DFT results

compound & system & theory & remark & result \\
\hline
non-crystalline In–Ga–Zn oxide with [In]:[Ga]:[Zn] = 2:1:3 & O atom (bonded to 1 Ga and 3 Zn; 3.45 Å from the defect) at interstitial H (charge -1; as a hydroxyl; nearest metals Zn at 2.5 Å, Ga at 2.7 Å, Zn at 2.7 Å, In at 2.9 Å and In at 2.9 Å) & LAK on r2SCAN geometries & such values missed their lab check; a learned potential made the glass; it may ionize in a larger cell; metals trap two of the electrons, and in HSE06 such forms are almost never as stable as charge +1; includes a lasting rearrangement of the glass & C_Q(¹⁷O) -2.57 MHz \\
a-InGaO (In:Ga = 2:1) & O atom (of a hydroxyl; neighbours In at 2.11 Å (which has 5 O), Ga at 2.18 Å (5 O), In at 2.29 Å (5 O); H at 0.978 Å; 0.98 Å from the defect) at interstitial H (charge -1; as a hydroxyl; nearest metals Ga at 2.5 Å, In at 2.6 Å, In at 2.7 Å, Ga at 2.8 Å and In at 3.5 Å) & LAK on r2SCAN geometries & such values missed their lab check; a learned potential made the glass; it may ionize in a larger cell; metals trap two of the electrons, and in HSE06 such forms are almost never as stable as charge +1 & C_Q(¹⁷O) -6.23 MHz; EFG asymmetry parameter η 0.60 \\
a-InZnO (In:Zn = 1:3) & O atom (bonded to 1 In and 3 Zn at 1.93 to 2.19 Å), pristine structure from quench run 6 & DFT-r2SCAN & such values missed their lab check; a learned potential made the glass & C_Q(¹⁷O) 2.93 MHz; EFG asymmetry parameter η 0.57 \\
non-crystalline In–Ga–Zn oxide with [In]:[Ga]:[Zn] = 5:1:6 & O atom (bonded to 3 In and 1 Zn; 3.48 Å from the defect) at interstitial H (charge -1; as a hydroxyl; nearest metals Zn at 2.6 Å, In at 2.7 Å, Ga at 2.8 Å, In at 2.9 Å and In at 2.9 Å) & HSE06 on r2SCAN geometries & such values missed their lab check; a learned potential made the glass; it may ionize in a larger cell; metals trap two of the electrons, and in HSE06 such forms are almost never as stable as charge +1; the sign means little, as η is near 1 & C_Q(¹⁷O) 2.00 MHz \\
amorphous Ga-Zn oxide (Ga:Zn = 1:2) & O atom (neighbours Ga at 1.84 Å (which has 4 O), Zn at 1.91 Å (3 O), Zn at 1.92 Å (4 O); 3.41 Å from the defect) at an O vacancy (charge +2; the missing O was bonded to 1 Ga and 3 Zn; nearest metals Zn at 2.3 Å, Zn at 2.8 Å, Zn at 3.3 Å, Zn at 3.3 Å and Zn at 3.6 Å) & DFT-r2SCAN & such values missed their lab check; a learned potential made the glass; includes a lasting rearrangement of the glass & C_Q(¹⁷O) 5.19 MHz; EFG asymmetry parameter η 0.29 \\
a-GaZnO (Ga:Zn = 1:1) & O atom (bonded to 1 Ga and 2 Zn; 3.12 Å from the defect) at an O vacancy (charge +2; the missing O was bonded to 2 Ga and 1 Zn; nearest metals Ga at 1.8 Å, Zn at 2.5 Å, Ga at 2.6 Å, Ga at 2.7 Å and Ga at 3.4 Å) & LAK on r2SCAN geometries & such values missed their lab check; a learned potential made the glass; includes a lasting rearrangement of the glass; the sign means little, as η is near 1 & C_Q(¹⁷O) -3.76 MHz \\
amorphous Ga$_{2}$O$_{3}$ & O atom (bonded to 3 Ga; 2.19 Å from the defect) at an O vacancy with one H 2.5 Å away (charge -1; as H on metal; the missing O was bonded to 3 Ga; the metals nearest to the vacant site are Ga at 1.1 Å, Ga at 1.6 Å, Ga at 2.5 Å, Ga at 3.1 Å and Ga at 3.4 Å) & HSE06 on r2SCAN geometries & such values missed their lab check; a learned potential made the glass; metals trap two of the electrons & C_Q(¹⁷O) 6.90 MHz \\
a-GaZnO (Ga:Zn = 5:1) & O atom (bonded to 2 Ga and 1 Zn; 2.56 Å from the defect) at an O vacancy holding one H (charge -1; as H on metal; the missing O was bonded to 3 Ga; nearest metals Ga at 1.9 Å, Ga at 2.0 Å, Ga at 2.5 Å, Ga at 2.9 Å and Zn at 3.0 Å) & HSE06 on r2SCAN geometries & such values missed their lab check; a learned potential made the glass; metals trap two of the electrons; includes a lasting rearrangement of the glass & C_Q(¹⁷O) 4.06 MHz \\
non-crystalline In–Ga–Zn oxide with [In]:[Ga]:[Zn] = 2:3:1 & O atom (neighbours In at 2.04 Å (which has 5 O), In at 2.10 Å (6 O), In at 2.34 Å (4 O); 1.99 Å from the defect) at an O vacancy holding one H (charge -1; as H on metal; the missing O was bonded to 3 In and 1 Ga; nearest metals Ga at 2.0 Å, In at 2.3 Å, In at 2.3 Å, In at 2.4 Å and Ga at 2.8 Å) & LAK on r2SCAN geometries & such values missed their lab check; a learned potential made the glass; it may ionize in a larger cell; metals trap two of the electrons, and in HSE06 such forms are almost never as stable as charge +1; includes a lasting rearrangement of the glass & C_Q(¹⁷O) -4.24 MHz; EFG asymmetry parameter η 0.41 \\
amorphous In-Zn oxide (In:Zn = 1:1) & O atom (bonded to 3 In and 1 Zn at 1.93 to 2.18 Å), defect-free, quenched sample 7 & HSE06 on r2SCAN geometries & such values missed their lab check; a learned potential made the glass; the sign means little, as η is near 1 & C_Q(¹⁷O) -1.91 MHz \\
amorphous In-Ga oxide (In:Ga = 1:5) & O atom (bonded to 3 Ga at 1.87 to 1.91 Å), defect-free, quenched sample 3 & DFT-r2SCAN & such values missed their lab check; a learned potential made the glass & C_Q(¹⁷O) 5.97 MHz; EFG asymmetry parameter η 0.04 \\
non-crystalline In–Ga–Zn oxide with [In]:[Ga]:[Zn] = 1:3:2 & O atom (bonded to 1 Ga and 2 Zn; 2.84 Å from the defect) at interstitial H (charge -1; as H on metal; nearest metals Zn at 1.8 Å, In at 2.0 Å, Zn at 2.0 Å, Ga at 3.1 Å and Zn at 3.6 Å) & LAK on r2SCAN geometries & such values missed their lab check; a learned potential made the glass; usually not the lowest form at this charge; includes a lasting rearrangement of the glass & C_Q(¹⁷O) 4.36 MHz \\
non-crystalline In–Ga–Zn oxide with [In]:[Ga]:[Zn] = 1:4:1 & O atom (bonded to 1 In and 2 Ga; 2.57 Å from the defect) at an O vacancy holding two H (charge +2; as one H on metal and a hydroxyl; the missing O was bonded to 3 Ga; nearest metals Ga at 1.5 Å, Zn at 2.9 Å, Ga at 3.0 Å, Ga at 3.0 Å and Ga at 3.0 Å) & LAK on r2SCAN geometries & such values missed their lab check; a learned potential made the glass; includes a lasting rearrangement of the glass & C_Q(¹⁷O) 5.10 MHz \\
a-InZnO (In:Zn = 5:1) & O atom (bonded to 3 In; 2.86 Å from the defect) at an O vacancy (charge +2; the missing O was bonded to 3 In; nearest metals In at 2.5 Å, In at 2.6 Å, In at 2.6 Å, In at 3.4 Å and In at 3.4 Å) & HSE06 on r2SCAN geometries & such values missed their lab check; a learned potential made the glass & C_Q(¹⁷O) 5.80 MHz \\
amorphous In-Zn oxide (In:Zn = 1:2) & O atom (neighbours Zn at 1.93 Å (which has 4 O), Zn at 2.01 Å (5 O), Zn at 2.10 Å (4 O), In at 2.14 Å (5 O); 2.03 Å from the defect) at an O vacancy (charge +2; the missing O was bonded to 2 In and 2 Zn; nearest metals In at 2.4 Å, In at 2.4 Å, Zn at 2.5 Å, Zn at 2.5 Å and Zn at 2.8 Å) & LAK on r2SCAN geometries & such values missed their lab check; a learned potential made the glass; includes a lasting rearrangement of the glass & C_Q(¹⁷O) 3.06 MHz; EFG asymmetry parameter η 0.80 \\
a-GaZnO (Ga:Zn = 1:5) & O atom (bonded to 1 Ga and 3 Zn; 2.87 Å from the defect) at interstitial H (charge -1; as H on metal; nearest metals Zn at 1.7 Å, Zn at 1.7 Å, Ga at 2.9 Å, Zn at 3.2 Å and Zn at 3.2 Å) & HSE06 on r2SCAN geometries & such values missed their lab check; a learned potential made the glass; usually not the lowest form at this charge & C_Q(¹⁷O) 1.64 MHz \\